CaAuZn₂ [P2₁/m, monoclinic] was studied in r²SCAN, where its average volume per atom equals 19.5 Å3/atom.
Within HISS, CaMoO3 [Pnma] is found to have an average DOS within approximately ±0.4 eV of the Fermi level of 0.203 states/eV per atom.
BaIrNiCu [R3m, rhombohedral] was studied in MACE-MPA-0 (machine-learned potential), where its compression modulus equals 78 GPa.
Within N12, the neutral point defect V_{Na} (site 1 of 2) in Na₃LaCl₆ [R-3, rhombohedral] (30-atom cell, from the pure elements) (remark: doubtful: it includes the strain energy of another functional's geometry) is found to have a formation energy E_f of 4.99 eV.
Within r²SCAN, the neutral point defect V_{C} in Ti₆CN [P-31c, trigonal] (48-atom cell) (remark: doubtful: the average over energy may be far from the value at the Fermi level itself, and can even change the other way) is found to have an average DOS within approximately ±0.4 eV of the Fermi level of 0.838 states/eV per atom.
Within HSE, a Ga₄BAs₄Sb(11-20) slab [R3m, rhombohedral] (7.9 Å film) is found to have an IP of 5.26 eV.
YInSe₃ [R3c, rhombohedral] was studied in PET-MAD-S 1.6+D3(BJ) (machine-learned potential), where its GH equals 16.60 GPa, its E_VRH equals 45.83 GPa, its second-order elastic constant C11 equals 95.71 GPa, its second-order elastic constant C12 equals 61.70 GPa, its second-order elastic constant C13 equals 47.11 GPa and its second-order elastic constant C33 equals 79.21 GPa.
The neutral point defect Ti_{Pt} in TiPtS₄ [P-3m1, trigonal] (24-atom cell) was studied in rev-vdW-DF2, where its average DOS within approximately ±0.4 eV of the Fermi level equals 0.248 states/eV per atom.